Compound & Space group & System & Theory & Remark & Result \\
\hline
gas-phase protolysis Ir(acac)(CO)2 + N2H4 → Ir(NH2NH)(CO)2 + Hacac & - & Hacac: acetylacetone (enol), acac: acetylacetonate & ωB97M-V//ωB97X-D3(BJ) & this method missed its lab check on transition metals' reaction enthalpies & 298 K reaction enthalpy 76.5 kJ mol⁻¹; molar Gibbs energy change on reaction at 100 °C and a pressure of 1 bar 65.6 kJ mol⁻¹; molar Gibbs energy change on reaction at 200 °C and a pressure of 1 bar 62.1 kJ mol⁻¹; molar Gibbs energy change on reaction at 300 °C and a pressure of 1 bar 58.6 kJ mol⁻¹; molar Gibbs energy change on reaction at 400 °C and a pressure of 1 bar 54.9 kJ mol⁻¹ \\
Si3Ge (P-4m2) with Al on 2.08% of the Ge sites (2.5×10²⁰ cm⁻³) & - & ordered alloy, periodic array of neutral dopants, at the undoped r2SCAN lattice, no spin-orbit coupling & TASK on r2SCAN geometries & the same calculation in HSE06 missed its lab check & calculated change in the gap between the host-like VBM and CBM on doping -0.030 eV \\
amorphous InGaZnO_x (In/Ga/Zn molar ratio 4/2/3) & - & O atom (bonded to 2 In and 1 Ga; 3.92 Å from the defect) at interstitial H (charge +1; as a hydroxyl; nearest metals Zn at 2.4 Å, In at 2.5 Å, Zn at 2.5 Å, In at 2.6 Å and In at 2.6 Å) & HSE06 on r2SCAN geometries & such values missed their lab check; a learned potential made the glass & ¹⁷O quadrupolar coupling constant C_Q 4.96 MHz \\
diamond cubic silicon & No. 227 & defect pair of substitutional Zn and substitutional As, charge +1, spin 1, about C3v symmetry & DD-PBE0 on HSE06 geometries & the ground state is unsure; probably depends on the cell's size & spin population summed over all As atoms 0.01 electrons; spin population summed over all Si atoms 1.80 electrons; spin population summed over all Zn atoms 0.19 electrons \\
Ir(111)/Nb(110)/Ir(111) heterostructure (fcc/bcc/fcc, 4 atomic planes of Nb) & - & listed from the bottom up, matched at 6:5:6 surface cells, strained by up to 0.8%, each crystal's close-packed rows turned from the last one's by 19° then 19°, the two leads aligned & PBEsol + SOC + Landauer transport & the same calculation in r2SCAN missed its lab check on sharp joins of pure metals; an idealized interface & area-specific resistance 1.52 fΩ m²; mean reflection coefficient for electrons 73.3 %; ballistic Landauer conductance per unit area 0.4822 ×10¹⁵ S/m² \\
CH3C(CH3)NH adsorbed on TiN(100) exposing both N and Ti atoms & - & - & detailed balance with unit sticking on r2SCAN+rVV10//rev-vdW-DF2 & the same calculation in rev-vdW-DF2 missed its lab check on binding energies & base-10 logarithm of the desorption rate constant in s⁻¹ at 200 °C 5.4; base-10 logarithm of the desorption rate constant in s⁻¹ at 300 °C 7.3; base-10 logarithm of the desorption rate constant in s⁻¹ at 400 °C 8.7 \\
decomposition of surface-bound CH2NHC to surface-bound CHNHC and hydrogen adatom on Ir(111) & - & - & optB88-vdW//rev-vdW-DF2 & not checked against measurements & reaction energy at infinite separation of the adsorbed species 0.15 eV \\
hydroxylated α-cristobalite SiO2(101) (single silanols, 4.9 OH/nm²) & - & band of the rock of CH3 bonded to N (mixed with the antisymmetric deformation of CH3 bonded to N; the highest in wavenumber of 3 such; 2 modes per cell) at the reacting site before the step O-Hf(C5H5)(NMe2)2* → O-HfH(C5H5)(NMe2)* + MeN=CH2 (earlier: HfCp(NMe2)3 binds at O-H and loses NMe2 as HNMe2), 1.6 nm² cell & r2SCAN+rVV10 & such values missed their lab check in r2SCAN+rVV10 & harmonic frequency ω of the band's lowest-frequency mode 1259 cm^-1; maximum harmonic wavenumber among the band's modes 1289 cm^-1 \\
(001)-oriented polar orthorhombic Hf0.5Zr0.5O2 (space group Pca2_1) between short-circuited tantalum-terminated TaC(111) electrodes & - & 8 cation planes thick, ordered alloy, rock-salt TaC strained to fit the film, abrupt single-domain model, polarization counted from cubic fluorite & r2SCAN+rVV10 & not checked against measurements & zero-field OOP polarization of the mid-film geometry (ref. cubic fluorite) 60.9 μC/cm²; electric displacement D at the film center 62.4 μC/cm²; perpendicular strain ε_⊥ at the centre of the film, measured from bulk with the same in-plane lattice -0.3 %; avg. out-of-plane polar cation–anion offset (bulk) 0.29 angstrom \\
SiHBr3/MoSi2(10-11) (hexagonal phase, Si termination) & - & - & detailed balance with unit sticking on r2SCAN+rVV10//rev-vdW-DF2 & the same calculation in rev-vdW-DF2 missed its lab check on binding energies & base-10 logarithm of the desorption rate constant in s⁻¹ at 200 °C 11.9; base-10 logarithm of the desorption rate constant in s⁻¹ at 300 °C 12.6; base-10 logarithm of the desorption rate constant in s⁻¹ at 400 °C 13.1 \\
anatase TiO2 with 3 Ti replaced by Zr in a supercell of 8 formula units & - & one quasi-random cell, stress-free, space group P2 & r2SCAN+rVV10 & not checked against measurements & smallest lattice constant 3.858 angstrom; median of the lattice constants a, b and c 3.858 angstrom; largest of the lattice constants a, b and c 10.015 angstrom; unit-cell volume per formula unit (V/Z) 37.26 Å^3; largest deviation of an atom from its ideal position 0.14 angstrom \\
2H-molybdenum diselenide & - & interstitial Si, with the pure elements as reservoirs & HSE06 hybrid DFT & a lower state may be missing; not checked against measurements & defect formation energy E^f for a mid-gap Fermi level 2.84 eV; most stable charge state with the Fermi level at midgap 0.00 e; formation energy at the VBM for charge state +2 2.16 eV; formation energy at the VBM for charge state 0 2.84 eV; formation energy at the VBM for charge state -2 5.33 eV \\